First-principles data

| Crystal | Method | Remark | Common logarithm of the unimolecular rate coefficient in the high-pressure limit (s⁻¹), 200 °C | Common logarithm of the unimolecular rate coefficient in the high-pressure limit (s⁻¹), 300 °C | Common logarithm of the unimolecular rate coefficient in the high-pressure limit (s⁻¹), 400 °C |
|---|---|---|---|---|---|
| gas-phase reaction AlCl2(NiPr2) → AlCl2(NHiPr) + propene | transition-state theory on PBE0-D3(BJ) | not checked against measurements | -17.8 | -12.3 | -8.5 |
| gas-phase reaction SiH2(NEt2)2 → Si(NEt2)2 + H2 | transition-state theory on CCSD(T)//PBE0-D3(BJ) | not checked against measurements | -19.9 | -14.1 | -10.0 |
| gas-phase reaction Be(OEt)2 → Be(OH)(OEt) + C2H4 | transition-state theory on CCSD(T)//PBE0-D3(BJ) | not checked against measurements | -16.9 | -11.5 | -7.7 |
| gas-phase reaction SiCl3(NEt2) → SiHCl3 + EtN=CHMe | transition-state theory on ωB97M-V//PBE0-D3(BJ) | not checked against measurements | -18.7 | -13.1 | -9.2 |
| the gas-phase reaction Al(vinyl)3 → AlH(vinyl)2 + C2H2 | transition-state theory on PBE0-D3(BJ) | not checked against measurements; the saddle lies below the separated products | -8.3 | -4.3 | -1.5 |
| gas-phase reaction InH3 → InH + H2 | transition-state theory on r2SCAN-D4//PBE0-D3(BJ) | not checked against measurements | -8.7 | -4.7 | -1.9 |
| the gas-phase reaction ZnH(OMe) → ZnH2 + HCHO | transition-state theory on ωB97M-V//PBE0-D3(BJ) | not checked against measurements | -4.2 | -1.2 | 1.0 |
| gas-phase reaction BiH2(SH) → BiH + H2S | transition-state theory on r2SCAN-D4//PBE0-D3(BJ) | not checked against measurements; the products need a change of spin | 0.5 | 2.8 | 4.4 |
| the gas-phase reaction InH2(NHMe) → InH3 + HN=CH2 | transition-state theory on ωB97M(2)//PBE0-D3(BJ) | not checked against measurements | -3.5 | -0.7 | 1.4 |
| gas-phase reaction Nb(NEt2)5 → Nb(NHEt)(NEt2)4 + C2H4 | transition-state theory on PBE0-D3(BJ) | not checked against measurements | -15.7 | -10.6 | -6.9 |
| gas-phase reaction BH2(OH) → BH + H2O | transition-state theory on ωB97M-V//PBE0-D3(BJ) | not checked against measurements; the saddle lies below the separated products | -38.0 | -28.9 | -22.5 |
| gas-phase reaction Si(NHiPr)(OMe)3 → SiH(OMe)3 + HN=CMe2 | transition-state theory on ωB97M(2)//PBE0-D3(BJ) | not checked against measurements | -21.5 | -15.5 | -11.2 |
| gas-phase reaction Mo(OiPr)6 → Mo(OH)(OiPr)5 + propene | transition-state theory on ωB97M(2)//PBE0-D3(BJ) | not checked against measurements | -11.0 | -6.7 | -3.6 |
| gas-phase reaction Ti(nPr)(NMe2)3 → TiH(NMe2)3 + propene | transition-state theory on CCSD(T)//PBE0-D3(BJ) | not checked against measurements | -3.2 | -0.4 | 1.6 |
| gas-phase reaction Hf(NHMe)4 → HfH(NHMe)3 + HN=CH2 | transition-state theory on ωB97M(2)//PBE0-D3(BJ) | not checked against measurements; the saddle lies below the separated products | -6.8 | -3.4 | -1.0 |
| gas-phase reaction Si(NHtBu)(OMe)3 → Si(NH2)(OMe)3 + Me2C=CH2 | transition-state theory on CCSD(T)//PBE0-D3(BJ) | not checked against measurements | -20.0 | -14.1 | -9.9 |
| the gas-phase reaction AlEt2Cl → AlHEtCl + C2H4 | transition-state theory on PBE0-D3(BJ) | not checked against measurements; the saddle lies below the separated products | -2.2 | 0.5 | 2.4 |
| gas-phase reaction SiMe3(OiPr) → SiMe3(OH) + propene | transition-state theory on CCSD(T)//PBE0-D3(BJ) | not checked against measurements | -15.5 | -10.3 | -6.7 |
| gas-phase reaction La(tBu)3 → LaH(tBu)2 + Me2C=CH2 | transition-state theory on PBE0-D3(BJ) | not checked against measurements; the saddle lies below the separated products | 6.5 | 7.6 | 8.5 |
| gas-phase reaction TiCl3(OEt) → TiCl3(OH) + C2H4 | transition-state theory on ωB97M(2)//PBE0-D3(BJ) | not checked against measurements | -11.3 | -6.9 | -3.8 |
| gas-phase reaction S(OMe)2 → SH(OMe) + HCHO | transition-state theory on PBE0-D3(BJ) | not checked against measurements | -21.8 | -15.6 | -11.3 |
| gas-phase reaction Mo(NtBu)2H(NMe2) → Mo(NtBu)2 + HNMe2 | transition-state theory on r2SCAN-D4//PBE0-D3(BJ) | not checked against measurements; the saddle lies below the separated products; a ground state's spin is unsure; the products need a change of spin | -11.3 | -5.9 | -2.2 |
| gas-phase reaction InCl2(NHiPr) → InCl2(NH2) + propene | transition-state theory on ωB97M(2)//PBE0-D3(BJ) | not checked against measurements | -18.4 | -12.9 | -8.9 |
| gas-phase reaction AlH3(NEtMe2) → AlH(NEtMe2) + H2 | transition-state theory on ωB97M(2)//PBE0-D3(BJ) | not checked against measurements | -18.0 | -12.5 | -8.7 |
| gas-phase reaction GaMe2(NMe2) → GaHMe2 + MeN=CH2 | transition-state theory on r2SCAN-D4//PBE0-D3(BJ) | not checked against measurements | -3.5 | -0.5 | 1.6 |
| the gas-phase reaction W(OEt)6 → WH(OEt)5 + MeCHO | transition-state theory on ωB97M-V//PBE0-D3(BJ) | not checked against measurements | -12.1 | -7.7 | -4.6 |
| gas-phase reaction WO(OiPr)4 → W(O)H(OiPr)3 + Me2CO | transition-state theory on ωB97M-V//PBE0-D3(BJ) | not checked against measurements | -6.4 | -2.9 | -0.5 |
| gas-phase reaction B(NEtMe)3 → B(NHMe)(NEtMe)2 + C2H4 | transition-state theory on ωB97M-V//PBE0-D3(BJ) | not checked against measurements | -18.7 | -13.1 | -9.1 |
| the gas-phase reaction GeMe3(NEt2) → GeHMe3 + EtN=CHMe | transition-state theory on ωB97M-V//PBE0-D3(BJ) | not checked against measurements | -21.5 | -15.4 | -11.1 |
| gas-phase reaction AlEt3 → AlHEt2 + C2H4 | transition-state theory on ωB97M(2)//PBE0-D3(BJ) | not checked against measurements | -2.0 | 0.6 | 2.4 |
| gas-phase reaction Si3H8 → Si(SiH3)2 + H2 | transition-state theory on ωB97M(2)//PBE0-D3(BJ) | not checked against measurements; the saddle lies below the separated products | -9.1 | -5.2 | -2.4 |
| the gas-phase reaction Hf(MeCp)(OiPr)3 → Hf(MeCp)H(OiPr)2 + Me2CO | transition-state theory on PBE0-D3(BJ) | not checked against measurements; the saddle lies below the separated products | -9.5 | -5.6 | -2.9 |